monoclinic Hf$_2$VTiSi$_4$ (Pm), tungsten substituting for vanadium, sublattice concentration 1/4 by DFT (PBEsol) -> density of states within about 0.4 eV of the Fermi level 0.489 states/eV per atom
Si-I(0 0 1), 5.4 Å film with H-terminated surfaces by DFT (PBE) (remark: doubtful: it includes the strain energy of another functional's geometry) -> surface energy relative to the bulk and H2 molecules 0.454 J/m²